Simulation summary

We ran r2SCAN on Mg3HgTe4 (space group P-43m) (remark: without LO-TO splitting) and found that its highest optical phonon frequency at Γ is 266 1/cm.

When Zn₃WN₄ (space group I4̄2m) is calculated with PET-OMat-S (machine-learned potential) (remark: without LO-TO splitting), the highest optical phonon frequency at Γ is 850 1/cm.

We ran r2SCAN on Pb2CdSSe2 (space group Imm2) (remark: without LO-TO splitting) and found that its highest optical phonon frequency at Γ is 190 1/cm.

When Ge₅Si₂C (space group P3m1) is calculated with GFN1-xTB (tight binding) (remark: without LO-TO splitting), the highest optical phonon frequency at Γ is 693 1/cm.

We ran PET-OMAD-S (machine-learned potential) on YSc₂InN (space group P4/mmm) (remark: without LO-TO splitting) and found that its highest optical phonon frequency at Γ is 478 1/cm.

When CaMnSi2O6 (space group R-3) (-2% uniaxial strain along [11-20]) is calculated with PBEsol (remark: without LO-TO splitting), the highest optical phonon frequency at Γ is 1046 1/cm.

When BaFeCoP2 (space group I-4m2) is calculated with r2SCAN (remark: without LO-TO splitting), the highest optical phonon frequency at Γ is 412 1/cm.

When Mg2Zn4Se5Te (space group P3m1) is calculated with PBEsol (remark: without LO-TO splitting), the highest optical phonon frequency at Γ is 316 1/cm.